First-principles data

HSE06 run on an O vacancy with added H near the interface of amorphous SiO2 on amorphous InGaZnO4 (model 2), 3.4 Å into the amorphous InGaZnO4 from interface 2 (remark: one site in one model; a metastable level; the glass itself may hold the carrier; the passivant doesn't stay bonded at the defect; includes a wider rearrangement of the stack; its depth differs with its charge; this method missed its lab check) finished: (+3/+2) charge transition level above the a-InGaZnO4 VBM = 2.55 eV
rev-vdW-DF2 run on bond scission step SiCl2* → SiCl* + Cl* on the Co/Si-terminated (100) facet of CoSi at an initial coverage of 10.2 O* per nm², surface cell area 1.17 nm² (remark: this method missed its lab check on clean surfaces' barriers; the layer has a lower arrangement that the search missed; the saddle has no imaginary mode on a rigid slab; the surface itself rearranges; the layer rearranges into a lower form than its reference; may include a further rebuilding of the surface) finished: E_TS relative to the gas-phase reactant = -2.31 eV, transition-state destabilisation relative to the clean surface, both energies referenced to the gas (positive = less stable) = -0.12 eV
ωB97M-V//ωB97X-D3(BJ) run on gaseous Rh(C5Me5), name: (pentamethylcyclopentadienyl)rhodium (remark: not checked against measurements) finished: vertical IP = 5.75 eV, adiabatic ionisation potential (AIP) = 5.59 eV, vertical electron affinity (VEA) = 0.42 eV, EA_adiab = 0.49 eV, anion vertical electron detachment energy (VEDE) = 0.48 eV
r²SCAN run on zinc blende ZnO with Be on 8.33% of the cation sites, stress-free, one quasi-random Zn44Be4O48 cell (remark: not checked against measurements) finished: total energy difference with respect to the wurtzite phase = 16.1 meV per formula unit
ωB97M-V//ωB97X-D3(BJ) run on gas-phase dissociation BMe(NEtMe)⁺ → B(NEtMe)⁺ + CH3 (remark: not checked against measurements) finished: E_diss at 0 K = 5.54 eV
ωB97M-V/C-PCM//B3LYP-D4 run on the aqueous cleavage of the Si-O bond of Si(OH)3-OAs(OH)2 (a cluster model of arsenic-doped oxide) by F⁻, 3 further explicit waters, etchant at 1 mol/L, associative path (remark: this method missed its lab check) finished: ΔG‡(25 °C, largest rise from reactants or any earlier minimum) = 36.0 kJ/mol, log10 k (Eyring, per bond, k in s⁻¹, 25 °C, 1 M etchant) = 6.5
r²SCAN run on polar orthorhombic (Pca21) ZrO2 with Ge on 3.12% of the cation sites and Ti on 3.12% of the cation sites, stress-free, one quasi-random Zr30GeTiO64 cell, single domain, axis 1 the long one and 3 along the polarization as counted from fluorite (remark: not checked against measurements) finished: stress-form piezoelectric constant (e33) = -1.79 C/m2, stress-form piezoelectric constant (e31) = -2.81 C/m2, stress-form piezoelectric constant (e32) = -2.25 C/m2, stress-form piezoelectric constant (e15) = -0.50 C/m2, stress-form piezoelectric constant (e24) = 0.92 C/m2
HSE06 on r²SCAN geometries run on non-crystalline In-Ga oxide of metal composition In:Ga = 1:5, In atom (neighbours O at 2.10, 2.11, 2.17, 2.22, 2.24 and 2.39 Å; nearest metal Ga at 2.88 Å; 4.55 Å from the defect) at an O vacancy (charge +1; the missing O was bonded to 1 In and 2 Ga; nearest metals Ga at 2.1 Å, In at 2.1 Å, Ga at 2.6 Å, Ga at 2.9 Å and Ga at 3.4 Å) (remark: not checked against measurements; a learned potential made the glass; it may ionize in a larger cell; this method's Ga and In couplings were 30 to 70% too small in two measured radicals; the isotropic part lacks core polarization; this form is never the stable one in HSE06) finished: ¹¹⁵In hyperfine tensor average (A_xx + A_yy + A_zz)/3 = 172 MHz, smallest-magnitude eigenvalue of the In-115 hyperfine matrix = 172 MHz, ¹¹⁵In hyperfine interaction along the principal axis of second-strongest coupling = 172 MHz, largest-magnitude eigenvalue of the In-115 hyperfine matrix = 174 MHz
optB88-vdW//rev-vdW-DF2 run on reaction Ti(N(CH3)2)3(Cp)* → Ti(cyclo[CCHCHCHCH])(N(CH3)2)3* + H* on Al-terminated γ-TiAl(110) (remark: this method puts whole depositions too far uphill) finished: ΔE of reaction with adsorbates at infinite separation = -0.44 eV
r²SCAN+rVV10 run on O_Se + V_Se pair on opposite faces of a free-standing 2H-WSe2 monolayer (remark: a lower bound, as the guest's own compounds aren't counted; not checked against measurements) finished: energy of formation when neutral, tungsten-rich, taking oxygen from O2 gas = -0.66 eV, energy of formation when neutral, selenium-rich, taking oxygen from O2 gas = 0.96 eV
transition-state theory on ωB97M-V//r²SCAN+rVV10 run on chlorinated monoclinic HfO2(-111), with 2.3 terminal Cl and 6.9 bridging Cl per nm², reaction Cl* + BuSH → SBu* + HCl (BuSH = butanethiol), 1.31 nm² cell, gas at 10 Pa (remark: r2SCAN+rVV10 missed its lab check on sticking probabilities; includes the strain of a crowded layer) finished: Arrhenius E_a of the reaction from the adsorbed state at 250 °C = 1.86 eV, log10 of the forward rate constant from the adsorbed state (s⁻¹) at 250 °C = -6.8, log k_b (base 10, backward reaction, s⁻¹) at 250 °C = 0.3, log10 of the reaction probability at 250 °C = -19.0
CCSD(T)//PBE0-D3(BJ) run on the gas-phase reaction Pb(OH)4 → Pb(OH)3 + OH (remark: not checked against measurements) finished: bond dissociation enthalpy (BDE) at 298 K = 253.0 kJ/mol
ωB97M-V//ωB97X-D3(BJ) run on dissociation of gaseous MoCl4(NH2)⁻ into MoCl4 and NH2⁻ (remark: not checked against measurements) finished: E_diss at 0 K = 5.30 eV
rev-vdW-DF2 run on reaction Ta((CH3)3CN)(N(CH3)2)3* → Ta((CH3)3CN)(CH3NCH2)(N(CH3)2)2* + H* on Al-terminated Al3Ta(110) (remark: the barrier may be too low, as DFT didn't follow the whole path) finished: C-H separation at the saddle point for the dissociating bond = 2.02 Å, ν‡ (magnitude of the imaginary frequency, fixed slab) = 165 1/cm, zero-point energy contribution to the forward activation barrier = -0.16 eV
HSE06 run on wurtzite GaN (P63mc), antimony dopant on a gallium site (Sb_Ga) (remark: a charge may not be stable) finished: 300 K emission peak width (FWHM) for capture of a VBM hole by the +1 charge state = 0.60 eV
r²SCAN-D4//PBE0-D3(BJ) run on gas-phase reaction Nb(NMe2)5 → NbH(NMe2)4 + MeN=CH2 (remark: not checked against measurements; the saddle lies below the separated products) finished: H_TS − H_reactants at 298 K, single step = 152.9 kJ/mol
rev-vdW-DF2 run on CH3O-covered Al/Co-terminated CoAl(110), surface cell area 0.91 nm² (remark: not checked against measurements) finished: average formation energy ΔE_form per adsorbed species at 1.1 adsorbates/nm², with gaseous CH4, H2O and H2 as references = 0.02 eV, average formation energy ΔE_form per adsorbed species at 2.2 adsorbates/nm², with gaseous CH4, H2O and H2 as references = 0.00 eV, average formation energy ΔE_form per adsorbed species at 4.4 adsorbates/nm², with gaseous CH4, H2O and H2 as references = 0.04 eV, average formation energy ΔE_form per adsorbed species at 6.6 adsorbates/nm², with gaseous CH4, H2O and H2 as references = 0.14 eV, average formation energy ΔE_form per adsorbed species at 7.7 adsorbates/nm², with gaseous CH4, H2O and H2 as references = 0.18 eV, average formation energy ΔE_form per adsorbed species at 8.8 adsorbates/nm², with gaseous CH4, H2O and H2 as references = 0.24 eV
transition-state theory on optB88-vdW//r²SCAN+rVV10 run on OH-terminated amorphous SiO2 (4.1 OH nm⁻²), tricarbonyl(trimethylenemethane)ruthenium adsorbed on a full inhibitor layer of tris(dimethylamino)(methyl)silane (bound by SiMe(NMe2)3 + H* → SiC5H15N2* + C2H7N; 1.4 per nm²), 1.45 nm² surface unit cell, gas-phase pressure of 10 Pa (remark: not checked against measurements; one patch of a glass that a learned potential made; the slab has a lower form; with estimated vibrations) finished: log10 θ_eq of the intact molecule at 250 °C, neglecting reactions = -6.3
HSE06 on r²SCAN geometries run on amorphous InGaZnO_x (In/Ga/Zn molar ratio 4/2/3), O atom (bonded to 2 In, 1 Ga and 1 Zn; 3.20 Å from the defect) at interstitial H (charge -1; as a hydroxyl; nearest metals Zn at 2.3 Å, Zn at 2.5 Å, Zn at 2.7 Å, In at 2.7 Å and In at 2.8 Å) (remark: such values missed their lab check; a learned potential made the glass; it may ionize in a larger cell; metals trap two of the electrons, and in HSE06 such forms are almost never as stable as charge +1) finished: ¹⁷O C_Q = 2.78 MHz
DD-PBE0 run on molecular O2 trapped interstitially in an amorphous In/Ga/Zn oxide, In:Ga:Zn = 3:1:2, relative to gas-phase O2 with the Fermi level at the bottom of the conduction band, in the configuration beside a void that for defect charge 0 is triplet O2, one oxygen atom bonded to zinc at 2.45 Å and the other to no metal (remark: a learned potential made the glass; not checked against measurements, and a related check on crystals missed; without dispersion; one site in one model; includes a lasting rearrangement of the glass) finished: formation energy at charge -1 = 0.62 eV
rev-vdW-DF2 run on the reaction HCHO* → CH2* + O* on Pt(111) (remark: not checked against measurements) finished: ΔE of reaction with adsorbates at infinite separation = 0.19 eV
r²SCAN+rVV10 run on β-Si3N4(0001) with 6.0 NH2/nm² and 6.0 NH/nm², band of the symmetric N-H stretch of weakly hydrogen-bonded NH2 bonded to Si (4 modes per cell) at the reacting site before the step N-MoF5* + NH3 → N-MoF4(NH2)* + HF (earlier: MoF6 binds at N-H and loses F as HF; one surface proton had also moved), cell area 1.5 nm² (remark: not checked against measurements) finished: surface-normal component of the infrared intensity per cell = 27 km/mol
r²SCAN+rVV10 run on Ge(111) with a monolayer of H (one on each outermost Ge atom), etch step (*Ge)3GeF + HF(g) → (*Ge)2GeF2 + *GeH (HF breaking the Ge-Ge back bond), 1.25 nm² surface cell (remark: its k-points omit Γ, so the gap may be too wide) finished: highest occupied level of the slab relative to the vacuum level before reaction = -4.99 eV, E_LUMO − E_vac of the slab before reaction = -3.51 eV
LAK on r²SCAN geometries run on amorphous In-Ga-Zn oxide (In:Ga:Zn = 10:1:1), Ga atom (with a share of the trapped electrons; neighbours O at 1.84, 1.88 and 1.91 Å; nearest metal In at 2.86 Å; 1.61 Å from the defect) at an O vacancy holding one H (charge -1; as H on metal; the missing O was bonded to 3 In; nearest metals Ga at 1.6 Å, In at 2.1 Å, In at 2.1 Å, In at 2.2 Å and In at 3.9 Å) (remark: such values missed their lab check; a learned potential made the glass; it may ionize in a larger cell; metals trap two of the electrons, and in HSE06 such forms are almost never as stable as charge +1; the sign means little, as η is near 1) finished: ⁷¹Ga quadrupolar coupling constant C_Q = -12.6 MHz, asymmetry parameter η of the electric field gradient tensor = 0.94